Computed values

crystal  symmetry  system  method  remark  mean Fermi velocity [10⁵ m/s]
TiSi  P4/mmm, no. 123  -  HSE06  -  6.649
PdCuSb₂  P3̄m1, no. 164  -  AM05  doubtful  7.130
VNb₂  P3̄m1, no. 164  -  PBEsol  doubtful  2.998
PdCu₂Ag  P4/mmm, no. 123  on the lattice of PdCu2In  PBEsol  -  7.197
NiAs-type ScTe  -  -2% biaxial strain in the (11-20) plane  HISS  doubtful  5.004
HfSi  Cmcm, no. 63  -  HSE06  doubtful  6.311
PdPtSb₂  P3̄m1, no. 164  -  r²SCAN  doubtful  7.488
MgZr₃  Pm3̄m, no. 221  -  SCAN  doubtful  2.112
CaIn₃  Pm3̄m, no. 221  -  PBEsol  doubtful  9.514
WZn  P2₁/m, no. 11  -  optB88-vdW  doubtful  4.923
Lu₂PtPd  Fm3̄m, no. 225  -  LDA  doubtful  7.327
CaPtZn₂  P4/mmm, no. 123  -  HSE06  doubtful  8.330